Calculated properties

When TaAgCo2 in P4/mmm is calculated with SevenNet-0 (machine-learned potential) (remark: without LO-TO splitting), the highest Γ-point phonon frequency is 186 cm⁻¹.

We ran PBEsol+D3 on CdZnF4 in Cmmm (at 9 GPa) (remark: without LO-TO splitting) and found that its highest Γ-point phonon frequency is 574 cm⁻¹.

We ran PET-OMat-S (machine-learned potential) on Y6GaAlC2 in P4/mmm (remark: without LO-TO splitting) and found that its highest Γ-point phonon frequency is 505 cm⁻¹.

We ran DFT (PBE) on HfMoSi in F-43m (remark: without LO-TO splitting) and found that its highest Γ-point phonon frequency is 232 cm⁻¹.